DFT results

- tetragonal Bi₂S₂Te (I4₁md): PBE0@PBE calculated minimum vertical band gap 2.672 eV